{"formula": "I in place of one Ti atom 4.2 Å below the Si-terminated C49-TiSi2(021) surface", "case": "axes a < c < b", "xc": "BEEF-vdW on rescaled rev-vdW-DF2 geometries", "remark": "the same calculation in rev-vdW-DF2 missed its lab check on pure metals; the real surface would probably be partly covered by its own adatoms; reference state: a host atom moved far off its site; reference state: metastable, as a structure with a displaced host atom lies over 1 eV lower", "solute segregation energy (zero at the corresponding site 4.5 Å deep, negative where this site is more stable) [eV]": 0.90}
{"formula": "a free-standing (110) film of 6 cation layers cut from tetragonal (P42/nmc) Hf0.5Zr0.5O2", "case": "indexed on a 3.6 × 3.6 × 5.2 Å cell, Hf and Zr in alternate planes, 2×1 cell, bare, held to its symmetry", "xc": "HSE06 on r2SCAN+rVV10 geometries", "remark": "not checked against measurements", "polymorph energy of the bulk from which the slab was cut, measured from the monoclinic (P21/c) bulk [meV per cation]": 124.8}